Relaxed structures from a DFT study of O on Sb's site at the Sb core of the 30° Shockley partial in AlSb (F-43m)

They can include metastable forms and reference structures, such as a clean host or a free molecule. Learned potentials proposed many of the starting structures, and made any amorphous part.

The defect in the dipole's cell (Al288OSb287, charge +1), relaxed in r2SCAN:
576
Lattice="23.3494 -21.4254 1.0394 22.1577 21.4254 -0.9375 0 0 17.4789" pbc="T T T"
Sb 13.613 10.235 -0.405
Al 16.15 11.119 -0.269
Al 31.295 11.192 -0.331
Sb 18.701 6.661 -0.218
Sb 26.307 6.679 -0.183
Al 21.235 7.551 -0.183
Al 28.822 7.578 -0.241
Sb 21.225 10.231 -0.198
Sb 28.795 10.256 -0.245
Al 23.754 11.126 -0.193
Sb 16.186 13.806 -0.239
Sb 23.778 13.806 -0.154
Al 18.724 14.692 -0.166
Al 26.302 14.709 -0.184
Al 26.376 4.003 -0.121
Sb 18.804 17.373 -0.068
Sb 26.36 17.383 -0.094
Al 16.282 0.429 0.016
Al 21.346 18.277 -0.05
Sb 13.73 -0.494 0.118
Al 14.06 -3.137 0.319
Al 29.269 -3.121 0.252
Sb 31.914 -7.568 0.42
Sb 34.466 -3.914 0.416
Al 11.591 -6.58 0.494
Al 34.446 -6.622 0.522
Sb 11.522 -3.868 0.51
Sb 9.125 -7.567 0.648
Al 6.722 -3.124 0.788
Sb 7.115 -0.471 0.819
Al 37.026 -3.071 0.909
Al 4.555 0.435 0.967
Sb 44.921 -0.467 1.151
Al 42.418 0.448 1.234
Sb 4.682 3.104 1.299
Al 7.263 3.91 1.344
Sb 37.201 -0.41 1.383
Sb 7.274 6.618 1.46
Al 37.578 4.088 1.617
Sb 37.616 6.752 1.659
Al 9.799 7.533 1.693
Sb 12.402 3.033 1.842
Sb 35.073 3.254 1.812
Al 32.582 7.637 1.802
Sb 32.561 10.3 1.824
Al 12.345 11.159 1.756
Sb 14.895 6.657 1.871
Sb 30.089 6.688 1.934
Sb 17.425 10.236 1.93
Al 14.923 3.971 1.966
Al 30.153 4.009 2.002
Sb 22.512 6.667 2.009
Al 17.428 7.552 1.957
Al 25.035 7.556 2.001
Sb 25.01 10.232 1.99
Al 19.957 11.123 1.984
Al 27.529 11.127 1.951
Sb 19.985 13.806 2.022
Sb 27.53 13.799 1.993
Al 22.515 14.7 2.036
Sb 32.741 -0.456 2.118
Sb 20.047 3.107 2.057
Sb 27.645 3.109 2.067
Al 22.574 3.99 2.074
Sb 22.584 17.38 2.131
Al 25.113 18.294 2.102
Sb 17.645 -0.455 2.202
Sb 25.286 -0.46 2.211
Al 20.169 0.433 2.193
Al 27.801 0.434 2.177
Al 22.941 -17.397 2.348
Sb 20.415 -18.297 2.395
Sb 23.002 -14.72 2.443
Al 25.534 -13.833 2.445
Al 22.988 -6.69 2.447
Sb 22.918 -4.015 2.369
Al 17.841 -3.122 2.385
Al 25.443 -3.133 2.376
Al 12.561 0.38 2.381
Al 17.972 -13.801 2.508
Sb 25.553 -11.153 2.482
Sb 17.974 -11.13 2.534
Al 28.089 -10.275 2.526
Al 20.493 -10.248 2.485
Sb 20.465 -7.573 2.464
Sb 28.075 -7.592 2.499
Al 15.405 -6.696 2.539
Sb 15.345 -4.03 2.484
Sb 30.563 -4.016 2.478
Al 33.09 -3.081 2.532
Al 12.913 -10.223 2.639
Sb 12.88 -7.546 2.638
Al 30.608 -6.695 2.58
Al 35.055 0.716 2.632
Sb 33.168 -11.192 2.684
Sb 35.717 -7.564 2.737
Al 10.393 -3.086 2.848
Al 7.882 -6.72 2.866
Sb 7.913 -4.065 2.948
Al 38.265 -6.708 2.974
Sb 38.33 -4.023 3.071
Sb 3.192 -0.449 3.141
Al 40.892 -3.146 3.16
Al 0.671 0.45 3.248
Al 8.151 0.44 3.153
Sb 41.161 -0.474 3.399
Al 38.659 0.405 3.521
Sb 8.475 3.089 3.589
Sb 10.477 -0.582 3.667
Sb 38.805 3.109 3.756
Al 11.053 3.905 3.946
Sb 11.068 6.611 3.914
Al 36.357 7.641 3.854
Al 33.867 4.184 4.004
Sb 33.824 6.824 3.994
Al 13.599 7.545 4.027
Sb 13.61 10.243 3.968
Al 31.302 11.135 4.04
Al 28.822 7.563 4.126
Sb 28.79 10.234 4.124
Al 16.148 11.131 4.103
Sb 16.176 13.819 4.135
Sb 16.257 3.098 4.175
Sb 31.421 3.108 4.175
Al 18.778 3.999 4.232
Al 26.371 3.991 4.245
Sb 18.718 6.674 4.155
Sb 26.307 6.667 4.184
Al 21.246 7.557 4.19
Sb 21.225 10.235 4.172
Al 23.75 11.123 4.178
Sb 23.761 13.801 4.216
Al 18.716 14.698 4.208
Al 26.28 14.698 4.186
Al 31.515 0.41 4.326
Sb 23.856 3.103 4.269
Sb 18.783 17.38 4.313
Sb 26.327 17.374 4.275
Al 21.322 18.283 4.324
Sb 21.487 -0.454 4.384
Sb 29.011 -0.462 4.408
Al 16.497 0.434 4.44
Al 24.003 0.428 4.38
Sb 24.195 -18.297 4.524
Al 26.74 -17.406 4.525
Al 21.642 -3.126 4.542
Sb 14.022 -0.48 4.518
Al 19.151 -17.397 4.592
Sb 26.8 -14.726 4.626
Al 21.737 -13.823 4.633
Sb 24.257 -7.581 4.642
Al 19.196 -6.687 4.647
Sb 19.13 -4.013 4.569
Sb 26.725 -4.025 4.585
Al 29.253 -3.127 4.628
Sb 19.216 -14.717 4.679
Al 29.35 -13.866 4.678
Sb 29.371 -11.172 4.716
Sb 21.751 -11.144 4.668
Al 24.279 -10.26 4.662
Al 16.712 -10.249 4.729
Sb 16.683 -7.582 4.712
Al 26.789 -6.703 4.669
Al 14.109 -3.149 4.688
Sb 14.192 -11.122 4.804
Al 31.905 -10.262 4.844
Sb 31.918 -7.564 4.788
Sb 34.486 -3.91 4.78
Al 11.668 -6.781 4.904
Al 34.453 -6.619 4.888
Sb 11.651 -4.141 4.928
Sb 9.14 -7.631 5.016
Al 6.681 -3.131 5.139
Al 35.116 0.717 5.249
Al 37.07 -3.101 5.26
Sb 6.794 -0.446 5.277
Al 4.331 0.468 5.407
Sb 44.873 -0.457 5.525
Al 42.361 0.447 5.628
Sb 37.438 -0.473 5.733
Sb 4.622 3.134 5.686
Al 7.183 4.015 5.746
Sb 7.244 6.692 5.858
Al 37.602 4.098 5.955
Sb 37.618 6.764 6.029
Sb 35.114 3.239 6.137
Al 9.795 7.543 6.061
Al 12.343 11.17 6.127
Sb 12.396 3.024 6.191
Sb 14.892 6.651 6.235
Al 32.575 7.624 6.212
Sb 32.565 10.278 6.216
Al 14.931 3.962 6.321
Al 30.14 4.003 6.343
Sb 30.08 6.679 6.308
Al 17.426 7.55 6.324
Sb 17.42 10.233 6.297
Al 27.525 11.11 6.318
Sb 20.074 3.112 6.433
Sb 27.632 3.103 6.439
Al 22.593 3.995 6.449
Sb 22.52 6.67 6.381
Al 25.041 7.552 6.37
Sb 25.007 10.227 6.359
Al 19.953 11.117 6.354
Sb 19.976 13.798 6.391
Sb 27.517 13.78 6.355
Al 22.502 14.692 6.407
Sb 32.953 -0.395 6.472
Sb 22.559 17.371 6.499
Al 25.078 18.282 6.468
Sb 17.793 -0.462 6.614
Sb 25.242 -0.466 6.603
Al 20.277 0.442 6.586
Al 27.75 0.428 6.578
Al 22.923 -17.392 6.715
Sb 22.911 -4.016 6.746
Al 12.67 0.381 6.667
Sb 20.396 -18.296 6.766
Sb 22.997 -14.715 6.81
Al 25.529 -13.825 6.811
Sb 25.553 -11.145 6.848
Sb 20.458 -7.571 6.841
Al 22.982 -6.692 6.822
Sb 15.393 -4.049 6.848
Sb 30.588 -3.992 6.843
Al 17.886 -3.133 6.763
Al 25.436 -3.138 6.752
Al 17.977 -13.798 6.877
Sb 17.971 -11.128 6.912
Al 28.092 -10.269 6.891
Al 20.491 -10.246 6.858
Sb 28.085 -7.583 6.865
Al 15.433 -6.718 6.915
Al 30.62 -6.679 6.948
Al 33.122 -3.046 6.889
Al 12.944 -10.319 7.033
Sb 12.947 -7.675 7.045
Sb 33.168 -11.184 7.056
Sb 35.714 -7.556 7.111
Al 10.4 -3.311 7.146
Al 7.87 -6.76 7.21
Sb 7.872 -4.102 7.29
Al 38.261 -6.7 7.358
Sb 38.315 -4.015 7.47
Al 40.875 -3.132 7.547
Al 7.988 0.473 7.501
Sb 10.371 -0.677 7.629
Sb 3.063 -0.46 7.56
Al 0.59 0.462 7.637
Sb 41.092 -0.452 7.822
Sb 8.464 3.097 7.935
Al 38.575 0.478 7.975
Sb 38.789 3.159 8.139
Al 36.361 7.62 8.249
Al 11.061 3.899 8.307
Sb 11.064 6.605 8.277
Sb 13.609 10.241 8.335
Al 33.866 4.058 8.355
Sb 33.849 6.73 8.364
Al 13.598 7.543 8.39
Al 31.292 11.142 8.406
Sb 16.262 3.104 8.537
Sb 31.387 3.132 8.538
Sb 18.719 6.678 8.523
Al 28.818 7.554 8.502
Sb 21.224 10.235 8.543
Sb 28.787 10.226 8.494
Al 16.149 11.124 8.473
Al 23.748 11.12 8.548
Sb 16.182 13.809 8.504
Al 26.274 14.69 8.548
Al 31.596 0.467 8.617
Al 18.783 4.003 8.596
Al 26.375 3.993 8.623
Sb 26.301 6.667 8.56
Al 21.247 7.558 8.559
Sb 23.755 13.798 8.585
Al 18.721 14.694 8.579
Sb 26.308 17.365 8.631
Sb 29.082 -0.453 8.745
Sb 23.858 3.102 8.65
Sb 18.794 17.375 8.678
Al 21.331 18.282 8.703
Sb 14.086 -0.483 8.82
Sb 21.48 -0.455 8.818
Al 16.543 0.444 8.778
Al 23.992 0.428 8.788
Sb 24.165 -18.288 8.898
Al 26.7 -17.379 8.903
Al 21.645 -3.128 8.928
Al 19.153 -17.391 8.974
Sb 26.784 -14.706 9.004
Al 21.74 -13.823 9.008
Sb 21.754 -11.143 9.04
Al 24.283 -10.26 9.035
Sb 24.262 -7.581 9.013
Al 19.195 -6.691 9.035
Al 26.796 -6.704 9.039
Sb 19.133 -4.016 8.966
Sb 26.734 -4.023 8.955
Al 14.136 -3.157 9.025
Al 29.265 -3.123 8.992
Sb 19.216 -14.712 9.053
Al 29.327 -13.829 9.074
Sb 29.362 -11.146 9.098
Al 16.707 -10.255 9.113
Sb 16.681 -7.584 9.107
Sb 14.189 -11.138 9.233
Al 31.904 -10.261 9.218
Sb 31.915 -7.563 9.161
Al 11.686 -6.852 9.247
Sb 11.706 -4.226 9.243
Sb 34.469 -3.91 9.156
Al 34.447 -6.618 9.263
Sb 9.138 -7.631 9.371
Al 6.657 -3.151 9.486
Al 37.031 -3.068 9.65
Sb 6.708 -0.462 9.638
Al 4.265 0.482 9.773
Sb 44.907 -0.464 9.941
Al 42.409 0.447 9.999
Sb 4.608 3.139 10.043
Sb 37.219 -0.408 10.123
Al 7.177 4.002 10.104
Sb 7.24 6.681 10.227
Al 37.583 4.086 10.366
Sb 37.619 6.75 10.421
Al 9.795 7.527 10.433
Al 12.343 11.158 10.499
Sb 10.412 -0.665 10.599
Sb 12.423 3.055 10.558
Sb 35.076 3.256 10.556
Sb 14.9 6.671 10.6
Al 32.583 7.634 10.551
Sb 32.563 10.297 10.577
Al 14.942 3.991 10.679
Al 30.155 4.008 10.747
Sb 30.09 6.686 10.682
Al 17.433 7.559 10.693
Al 25.035 7.554 10.744
Sb 17.425 10.24 10.671
Sb 25.008 10.229 10.73
Al 19.958 11.125 10.727
Al 27.527 11.117 10.685
Sb 27.524 13.788 10.715
Sb 20.05 3.107 10.809
Sb 27.646 3.108 10.812
Al 22.576 3.991 10.822
Sb 22.512 6.666 10.754
Sb 19.984 13.807 10.767
Al 22.514 14.699 10.782
Al 25.108 18.289 10.845
Sb 32.746 -0.454 10.856
Al 27.802 0.433 10.926
Sb 22.58 17.379 10.877
Sb 17.668 -0.451 11.049
Sb 25.288 -0.462 10.972
Al 12.79 0.416 10.952
Al 20.187 0.436 10.992
Sb 20.406 -18.297 11.142
Al 22.927 -17.391 11.103
Sb 22.922 -4.016 11.124
Al 17.861 -3.121 11.144
Al 25.447 -3.136 11.124
Sb 22.998 -14.715 11.189
Al 25.529 -13.827 11.2
Sb 25.551 -11.149 11.227
Al 20.495 -10.25 11.232
Sb 20.467 -7.575 11.218
Sb 28.075 -7.593 11.244
Al 22.99 -6.693 11.195
Sb 15.363 -4.026 11.229
Sb 30.563 -4.015 11.218
Al 17.975 -13.802 11.255
Sb 17.975 -11.131 11.289
Al 28.088 -10.275 11.281
Al 15.408 -6.695 11.295
Al 30.607 -6.694 11.321
Al 10.404 -3.233 11.338
Al 33.09 -3.08 11.271
Sb 33.167 -11.196 11.426
Al 12.923 -10.242 11.438
Al 35.064 0.715 11.364
Sb 12.895 -7.57 11.488
Sb 35.717 -7.565 11.48
Al 7.878 -6.75 11.564
Sb 7.9 -4.095 11.616
Al 38.264 -6.709 11.719
Al 8.199 0.434 11.687
Sb 38.33 -4.025 11.815
Al 40.892 -3.149 11.911
Sb 3.164 -0.46 12.006
Al 0.653 0.45 12.062
Sb 41.164 -0.478 12.163
Al 38.664 0.398 12.273
Sb 8.493 3.06 12.26
Sb 38.809 3.1 12.502
Sb 11.067 6.585 12.65
Al 36.358 7.648 12.619
Al 11.054 3.873 12.682
Al 33.871 4.187 12.748
Sb 33.826 6.829 12.744
Sb 13.607 10.229 12.709
Al 13.594 7.527 12.765
Al 16.144 11.122 12.846
Al 31.308 11.172 12.781
Sb 16.212 3.092 12.91
Sb 31.426 3.111 12.919
Sb 18.703 6.661 12.895
Sb 26.313 6.677 12.927
Al 21.235 7.551 12.932
Al 28.827 7.582 12.87
Sb 21.226 10.231 12.913
Sb 28.798 10.259 12.864
Al 23.753 11.125 12.919
Sb 16.176 13.812 12.878
Al 26.303 14.703 12.919
Sb 23.859 3.106 13.015
Al 18.752 3.984 12.974
Al 26.374 3.999 12.99
Sb 23.778 13.805 12.955
Al 18.717 14.693 12.954
Sb 26.367 17.379 12.996
Al 24.001 0.433 13.143
Al 31.524 0.412 13.066
Sb 18.791 17.374 13.06
Al 21.332 18.278 13.077
Sb 21.483 -0.453 13.173
Sb 29.021 -0.461 13.151
Al 16.295 0.431 13.203
Sb 24.19 -18.294 13.279
Al 19.152 -17.4 13.343
Al 26.733 -17.4 13.294
Sb 19.123 -4.011 13.335
Sb 26.731 -4.026 13.33
Al 21.638 -3.126 13.296
Sb 13.73 -0.467 13.327
Sb 19.219 -14.72 13.424
Sb 26.796 -14.724 13.386
Al 21.739 -13.825 13.382
Sb 21.755 -11.147 13.413
Al 24.282 -10.262 13.41
Sb 24.262 -7.584 13.387
Al 19.195 -6.684 13.401
Al 26.793 -6.703 13.414
Al 14.073 -3.115 13.385
Al 29.258 -3.126 13.37
Al 29.347 -13.87 13.469
Sb 29.37 -11.175 13.478
Al 16.711 -10.237 13.481
Sb 16.678 -7.567 13.474
Sb 31.917 -7.568 13.529
Sb 34.484 -3.913 13.52
Sb 14.193 -11.112 13.599
Al 31.905 -10.266 13.587
Al 34.451 -6.622 13.629
Sb 9.131 -7.579 13.75
Al 11.597 -6.583 13.656
Sb 11.538 -3.856 13.671
Al 6.735 -3.151 13.839
Al 37.066 -3.107 14.001
Sb 7.148 -0.498 13.984
Al 35.114 0.715 13.983
Al 4.584 0.434 14.153
Sb 44.872 -0.465 14.319
Al 42.363 0.445 14.396
Sb 4.691 3.109 14.417
Sb 37.43 -0.48 14.475
Al 7.276 3.902 14.51
Sb 7.278 6.608 14.613
Al 37.604 4.089 14.697
Sb 37.626 6.752 14.773
Al 9.804 7.529 14.8
Sb 35.115 3.233 14.878
Al 12.343 11.16 14.867
Sb 12.262 2.852 14.957
Sb 14.844 6.575 14.974
Sb 30.086 6.697 15.048
Al 32.578 7.652 14.952
Sb 17.407 10.2 15.037
Sb 32.56 10.315 14.96
Al 14.836 3.857 15.059
Al 30.145 4.018 15.083
Sb 22.522 6.676 15.121
Al 17.388 7.505 15.062
Al 25.047 7.573 15.11
Sb 25.032 10.256 15.099
Al 19.944 11.102 15.094
Al 27.554 11.168 15.058
Sb 19.984 13.788 15.131
Sb 27.578 13.857 15.094
Al 22.516 14.689 15.147
Sb 32.958 -0.396 15.213
Sb 20.053 3.11 15.173
Sb 27.64 3.111 15.179
Al 22.58 3.997 15.188
Sb 22.601 17.37 15.237
Al 25.137 18.276 15.207
Sb 25.26 -0.463 15.345
Al 20.171 0.438 15.329
Al 27.764 0.435 15.318
Sb 17.642 -0.452 15.363
Sb 20.403 -18.299 15.515
Al 22.931 -17.397 15.472
Sb 22.917 -4.018 15.489
Al 17.829 -3.122 15.504
Al 25.439 -3.135 15.493
Al 12.093 0.123 15.501
Sb 22.999 -14.72 15.559
Al 17.979 -13.798 15.618
Al 25.531 -13.83 15.569
Sb 25.556 -11.15 15.596
Al 28.093 -10.268 15.644
Al 20.496 -10.247 15.6
Sb 20.465 -7.574 15.583
Sb 28.087 -7.584 15.61
Al 22.987 -6.693 15.563
Sb 15.319 -4.001 15.59
Sb 30.59 -3.994 15.583
Al 33.123 -3.048 15.629
Sb 17.978 -11.128 15.652
Al 15.399 -6.67 15.655
Al 30.621 -6.68 15.688
Sb 33.169 -11.196 15.794
Al 12.909 -10.201 15.778
Sb 12.872 -7.516 15.799
O 10.409 -0.735 15.825
Sb 35.712 -7.564 15.851
Al 10.387 -2.644 15.856
Al 7.939 -6.629 15.954
Sb 7.986 -3.924 16.03
Al 38.259 -6.705 16.098
Al 8.737 0.134 16.131
Sb 38.312 -4.02 16.21
Al 40.872 -3.137 16.287
Sb 3.226 -0.471 16.283
Al 0.709 0.45 16.371
Sb 41.069 -0.458 16.566
Al 38.557 0.475 16.719
Sb 8.616 2.884 16.662
Sb 38.789 3.152 16.88
Sb 11.077 6.618 17.02
Al 36.356 7.635 16.968
Al 11.083 3.923 17.072
Al 33.866 4.062 17.09
Sb 33.849 6.736 17.096
Al 13.606 7.537 17.134
Sb 16.207 3.092 17.278
Sb 31.388 3.136 17.275
Al 18.747 3.983 17.333
Al 31.602 0.471 17.355
Sb 23.859 3.107 17.382
Sb 21.467 -0.455 17.517
Sb 29.091 -0.452 17.483
Al 23.982 0.433 17.508
Sb 24.211 -18.297 17.635
Al 26.758 -17.415 17.644
Al 19.152 -17.393 17.713
Sb 26.806 -14.733 17.743
Al 21.739 -13.824 17.748
Sb 19.113 -4.013 17.688
Sb 26.739 -4.02 17.693
Al 21.629 -3.127 17.655
Sb 19.217 -14.715 17.792
Al 29.352 -13.863 17.809
Sb 29.37 -11.172 17.834
Sb 21.758 -11.145 17.779
Al 24.284 -10.259 17.775
Al 16.704 -10.243 17.84
Sb 16.671 -7.572 17.826
Sb 24.266 -7.581 17.752
Al 19.187 -6.687 17.761
Al 26.797 -6.699 17.778
Sb 14.183 -11.117 17.93
Al 31.904 -10.267 17.954
